Simulation summary

Task: estimate the PET-OMat-S (machine-learned potential) result for monoclinic Al₄As₂PSb (space group Pm) (-1% biaxial strain in the (001) plane).
Answer: lowest ω_opt(Γ) (< 0 if imaginary) 48.54 cm^-1

Task: estimate the PBE+D3(BJ) result for GaAlAsSb (space group P3m1).
Answer: lowest ω_opt(Γ) (< 0 if imaginary) 45.83 cm^-1